First-principles data

compound, symmetry, functional, remark, ΔE_f [eV per atom]
orthorhombic TiGeSi, No. 43, PET-OMAD-S (machine-learned potential), -, -0.58
tetragonal SrCo2As2, No. 139, PET-OMat-S (machine-learned potential), -, -0.61
Mg3ZnN, Pm-3m, r2SCAN meta-GGA, -, -0.38
monoclinic CaNa2SiSTe3, No. 8, r2SCAN meta-GGA, -, -1.08
Ba2CdBi2, Cmc21, MACE-MPA-0 (machine-learned potential), -, -0.75
rhombohedral Ag3InSnBi, No. 146, GGA-PBEsol, -, 0.04
orthorhombic Ta2WCN2, No. 38, DFT-LDA, doubtful: it includes the strain energy of another functional's geometry, -1.09
InH3, Immm, LAK, doubtful: it includes the strain energy of another functional's geometry, 0.29